DFT results

We ran PET-MAD-S 1.6+D3(BJ) (machine-learned potential) on ordered Ge0.5Si0.5O2 (Cmmm) (+2% equibiaxial strain in (100), other strain components zero) and found that its total energy per atom referenced to zero strain is 15.09 meV atom⁻¹ and its average in-plane stress (σxx + σyy)/2 (tensile > 0) is 13.55 GPa.

When AlGaInSb3 (Imm2) (strained +1.5% in shear between [010] and [100]) is calculated with PET-OMat-S (machine-learned potential), the total energy per atom referenced to zero strain is 0.391 meV atom⁻¹ and the shear stress is 0.249 GPa.

When CdZnSSe (P3m1) (-2.25% biaxial strain in the (0001) plane, other dimensions held) is calculated with DFT (LDA), the total energy per atom referenced to zero strain is 11.37 meV atom⁻¹ and the average in-plane stress (σxx + σyy)/2 (tensile > 0) is -3.575 GPa.

When CuCo2MnGe2 (P-3m1) (+2.25% shear strain between [1-100] and [0001]) is calculated with PET-OMat-S (machine-learned potential), the total energy per atom referenced to zero strain is 0.536 meV atom⁻¹ and the shear stress is 0.630 GPa.

We ran DFT-PBEsol on rutile TiO2 (ε = +4.5% along [110], all other strain components zero) and found that its total energy per atom referenced to zero strain is 25.91 meV atom⁻¹ and its axial stress under uniaxial loading (tensile positive) is 17.06 GPa.

We ran PET-MAD-S 1.6 (machine-learned potential) on antiperovskite SnSr3O (uniaxial [110] strain of -1%) and found that its total energy per atom referenced to zero strain is 0.768 meV atom⁻¹ and its axial stress under uniaxial loading (tensile positive) is -0.913 GPa.

We ran PET-OMat-S (machine-learned potential) on Nb5TaAs3P3 (Cm) (strained +2.4% in shear between [010] and [001]) and found that its total energy per atom referenced to zero strain is 4.997 meV atom⁻¹ and its shear stress is 3.943 GPa.

When Sn3S5Se (Cm) (+0.75% shear strain between [100] and [010]) is calculated with PBE+D3(BJ), the total energy per atom referenced to zero strain is 0.078 meV atom⁻¹ and the shear stress is 0.150 GPa.

When anti-CdI2-type Ta2C (-1.5% equibiaxial strain in (0001), other strain components zero) is calculated with DFT (LDA), the total energy per atom referenced to zero strain is 13.71 meV atom⁻¹ and the average in-plane stress (σxx + σyy)/2 (tensile > 0) is -11.31 GPa.

When Nd2O2Se (P-3m1) (+2% equibiaxial strain in (0001), other strain components zero) is calculated with DFT-PBE (remark: doubtful), the total energy per atom referenced to zero strain is -48.81 meV atom⁻¹.

When CuZrWO6 (P42nm) (+1% biaxial strain in the (110) plane) is calculated with DFT-PBEsol (remark: doubtful), the total energy per atom referenced to zero strain is 2.403 meV atom⁻¹.

We ran SevenNet-0 (machine-learned potential) on ordered In1.5Al0.5O3 (R3) (-1% (10-10) biaxial strain) and found that its total energy per atom referenced to zero strain is 1.812 meV atom⁻¹ and its average in-plane stress (σxx + σyy)/2 (tensile > 0) is -2.424 GPa.

We ran GFN1-xTB (tight binding) on ordered Sn0.2Si0.8C (P3m1) (+1.5% equibiaxial strain in (0001), other strain components zero) and found that its total energy per atom referenced to zero strain is 8.242 meV atom⁻¹ and its average in-plane stress (σxx + σyy)/2 (tensile > 0) is 7.306 GPa.

When TeO2 (P4_32_12) (-1.6% (001) biaxial strain) is calculated with DFT-PBE, the total energy per atom referenced to zero strain is 2.247 meV atom⁻¹ and the average in-plane stress (σxx + σyy)/2 (tensile > 0) is -1.201 GPa.

We ran DFT-PBE on AlSc2N3 (I4/mmm) (ε = +3% along [110], all other strain components zero) and found that its total energy per atom referenced to zero strain is 9.414 meV atom⁻¹ and its axial stress under uniaxial loading (tensile positive) is 9.186 GPa.

When ordered Sc0.8Al0.1In0.1N (P2/m) (+1.5% (001) biaxial strain) is calculated with DFT (LDA) (remark: doubtful), the total energy per atom referenced to zero strain is 7.374 meV atom⁻¹.

We ran DFT-PBEsol on ordered SrHf0.5Zr0.5O3 (I4/m) (+1.6% (001) biaxial strain) and found that its total energy per atom referenced to zero strain is 6.049 meV atom⁻¹ and its average in-plane stress (σxx + σyy)/2 (tensile > 0) is 4.649 GPa.

When Sn3GeSi8 (Cm) (ε = +2% along [010], all other strain components zero) is calculated with DFT-PBEsol, the total energy per atom referenced to zero strain is 4.120 meV atom⁻¹ and the axial stress under uniaxial loading (tensile positive) is 2.696 GPa.

We ran DFT-PBE on hexagonal GaN (-3% (11-20) biaxial strain) and found that its total energy per atom referenced to zero strain is 25.97 meV atom⁻¹ and its average in-plane stress (σxx + σyy)/2 (tensile > 0) is -11.51 GPa.

We ran DFT-PBE on PbCa2F6 (P-3m1) (+1% equibiaxial strain in (11-20), other strain components zero) and found that its total energy per atom referenced to zero strain is 1.463 meV atom⁻¹ and its average in-plane stress (σxx + σyy)/2 (tensile > 0) is 1.550 GPa.

We ran PET-OMAD-S (machine-learned potential) on PbZrS (P4/nmm) (-3% (001) biaxial strain) and found that its total energy per atom referenced to zero strain is 29.45 meV atom⁻¹ and its average in-plane stress (σxx + σyy)/2 (tensile > 0) is -7.937 GPa.

We ran PET-OMAD-S (machine-learned potential) on MoW2GeSi5 (Fmm2) (+2.4% equibiaxial strain in (001), other strain components zero) and found that its total energy per atom referenced to zero strain is 22.28 meV atom⁻¹ and its average in-plane stress (σxx + σyy)/2 (tensile > 0) is 10.47 GPa.

We ran DFT-PBEsol on MgNaAs (P4/nmm) (uniaxial [100] strain of -1.5%) and found that its total energy per atom referenced to zero strain is 1.379 meV atom⁻¹ and its axial stress under uniaxial loading (tensile positive) is -1.145 GPa.

We ran PW91 on ordered Sn0.5Ge0.5Te (Cm) (strained +3.6% in shear between [001] and [010]) and found that its total energy per atom referenced to zero strain is 3.776 meV atom⁻¹ and its shear stress is 1.099 GPa.

When GeSi2O6 (C222) (-1.5% (001) biaxial strain) is calculated with rigid-ion Morse (force field), the total energy per atom referenced to zero strain is 2.771 meV atom⁻¹ and the average in-plane stress (σxx + σyy)/2 (tensile > 0) is -2.003 GPa.

When GaAlAsSb (P3m1) (-0.8% biaxial strain in the (0001) plane) is calculated with DFT (LDA), the total energy per atom referenced to zero strain is 1.531 meV atom⁻¹ and the average in-plane stress (σxx + σyy)/2 (tensile > 0) is -1.241 GPa.

When Y2La4O9 (C2/m) (+2% (001) biaxial strain) is calculated with MACE-MPA-0 (machine-learned potential), the total energy per atom referenced to zero strain is 2.504 meV atom⁻¹ and the average in-plane stress (σxx + σyy)/2 (tensile > 0) is 1.225 GPa.

When Al2AsSb (R3m) (+0.75% biaxial strain in the (0001) plane) is calculated with PET-OMat-S (machine-learned potential), the total energy per atom referenced to zero strain is 1.100 meV atom⁻¹ and the average in-plane stress (σxx + σyy)/2 (tensile > 0) is 0.884 GPa.

When Ni2PdPt3Fe2 (Pmm2) (ε = -2.4% along [001], all other strain components zero) is calculated with MACE-MPA-0 (machine-learned potential), the total energy per atom referenced to zero strain is 7.531 meV atom⁻¹ and the axial stress under uniaxial loading (tensile positive) is -7.429 GPa.

We ran rev-vdW-DF2 on a 2D sheet of ordered Sn0.5Ge0.5Se0.5Te0.5 (uniaxial ε = +2% along the shortest lattice translation) and found that its total energy per atom referenced to zero strain is 1.391 meV atom⁻¹ and its 2D uniaxial stress σ (positive in tension) is 0.967 N/m.

When 1T-HfSe2 (P-3m1) (+1.5% shear strain between [11-20] and [0001]) is calculated with r2SCAN+rVV10, the total energy per atom referenced to zero strain is 0.196 meV atom⁻¹ and the shear stress is 0.176 GPa.

We ran MACE-MPA-0 (machine-learned potential) on wurtzite LiCl (-2.4% equibiaxial strain in (0001), other strain components zero) and found that its total energy per atom referenced to zero strain is 4.433 meV atom⁻¹ and its average in-plane stress (σxx + σyy)/2 (tensile > 0) is -1.436 GPa.